According to vdW-DF-cx, tetragonal MnWTa2 in P4/mmm, #123 (remark: doubtful: it includes the strain energy of another functional's geometry) has a formation energy per atom of -0.15 eV atom⁻¹.
At the DFT (PBEsol) level, orthorhombic VAg2BaS4 in I222, #23 shows a formation energy per atom of -0.87 eV atom⁻¹.
At the DFT (PBEsol) level, hexagonal GaCu3Ca2 in P63/mmc, #194 shows a formation energy per atom of -0.23 eV atom⁻¹.
At the BEEF-vdW level, monoclinic In8N2As4BiSb in Cm, #8 (remark: doubtful: it includes the strain energy of another functional's geometry) shows a formation energy per atom of 0.14 eV atom⁻¹.
At the DFT (r2SCAN) level, orthorhombic ordered SrPd2In0.25Ga0.75 in Fmm2, #42 shows a formation energy per atom of -0.73 eV atom⁻¹.
According to DFT (r2SCAN), orthorhombic Al5Cu2Ni2Ru in Amm2, #38 has a formation energy per atom of -0.55 eV atom⁻¹.
According to DFT (PBEsol), monoclinic IrYO4 in P21/c, #14 has a formation energy per atom of -1.99 eV atom⁻¹.
According to DFT-LDA, MgIrZn in Imma (remark: doubtful: it includes the strain energy of another functional's geometry) has a formation energy per atom of -0.32 eV atom⁻¹.
According to DFT (PBEsol), La2GdAl3F18 in Immm has a formation energy per atom of -3.81 eV atom⁻¹.
According to DFT (r2SCAN), monoclinic PbLi2GeS3Se in Cm, #8 (remark: doubtful: it includes the strain energy of another functional's geometry) has a formation energy per atom of -0.94 eV atom⁻¹.
According to r2SCAN+D3(BJ), monoclinic Sn3Ta2S7Se3 in Cm, #8 has a formation energy per atom of -0.74 eV atom⁻¹.
According to DFT (PBEsol), triclinic ordered Ta1.5Nb0.5O3 in P-1, #2 has a formation energy per atom of -2.49 eV atom⁻¹.
According to SevenNet-0 (machine-learned potential), tetragonal MnCu2AgSe4 in I-42m, #121 has a formation energy per atom of -0.21 eV atom⁻¹.
At the hybrid DFT (HSE06) level, Ca2Ni3O8 in C2/m shows a formation energy per atom of -1.51 eV atom⁻¹.
At the DFT (r2SCAN) level, tetragonal AgLiNi4Zr4 in P4/m, #83 shows a formation energy per atom of -0.32 eV atom⁻¹.
According to hybrid DFT (HSE06), Hf3In in P63/mmc (remark: doubtful: it includes the strain energy of another functional's geometry) has a formation energy per atom of -0.14 eV atom⁻¹.
According to hybrid DFT (HSE06), monoclinic HfBa2Se4 in P21/m, #11 has a formation energy per atom of -1.94 eV atom⁻¹.
According to PET-OMAD-S+D3(BJ) (machine-learned potential), monoclinic ScBaTe3 in C2/m, #12 has a formation energy per atom of -1.20 eV atom⁻¹.
At the r2SCAN+SOC level, tetragonal PtRuW2 in I4/mmm, #139 shows a formation energy per atom of -0.15 eV atom⁻¹.
At the SevenNet-l3i5 (machine-learned potential) level, orthorhombic Ni2CaP4 in Fddd, #70 shows a formation energy per atom of -0.66 eV atom⁻¹.
According to MS1, Hf3Ge2 in P4/mbm (remark: doubtful: it includes the strain energy of another functional's geometry) has a formation energy per atom of -0.75 eV atom⁻¹.
According to BEEF-vdW, trigonal TiLiTe2 in P-3m1, #164 (remark: doubtful: it includes the strain energy of another functional's geometry) has a formation energy per atom of -0.81 eV atom⁻¹.
According to PET-MAD-S 1.6+D3(BJ) (machine-learned potential), trigonal GeBiTe3 in P-31m, #162 has a formation energy per atom of -0.22 eV atom⁻¹.
According to revTPSS, orthorhombic ordered Nb2WSi1.5Ge0.5 in Amm2, #38 (remark: doubtful: it includes the strain energy of another functional's geometry) has a formation energy per atom of -0.51 eV atom⁻¹.